Computed values

formula  symmetry  functional  remark  energy of mixing from HfTiGeSi3 and ZrTiGeSi3 in the C2 structure [meV/atom]
Ti2ZrHfGe2Si6  C2  GGA-PBE  doubtful: it includes the strain energy of another functional's geometry  0.004